Calculated properties

| crystal | space group | system | method | calculated band gap [eV] |
|---|---|---|---|---|
| RhPt | - | (10-11) film, about 9 Å thick ({533} on the underlying cubic axes) | HSE06 hybrid DFT | 0.00 |
| hexagonal sodium tantalum vanadium selenide (Na<sub>2</sub>TaVSe<sub>4</sub>) | P-6m2, hexagonal | (11-20) surface plane, 6.9 Å film | HSE06 hybrid DFT | 0.00 |